1. 2H-WSSe in P6$_3$mc: PBE+D3(BJ) cell volume per atom 19 Å^3/atom